Task: estimate the optB88-vdW//r2SCAN+rVV10 result for HfCl4 adsorbed on a full inhibitor layer of 1,2,4-triazole (bound by triazole + OH* → C2H2N3* + H2O; 3.4 per nm²) on amorphous SiO2 surface with an OH density of 4.1 nm⁻² (1.45 nm² supercell) (remark: not checked against measurements; one patch of a glass that a learned potential made; the slab has a lower form).
Answer: molecular adsorption energy (negative if bound) -1.55 eV